First-principles data

Task: estimate the DFT-r2SCAN result for NbIr (space group P4/mmm) (remark: doubtful: two programs disagree under PBEsol).
Answer: refractive index at 589 nm 4.721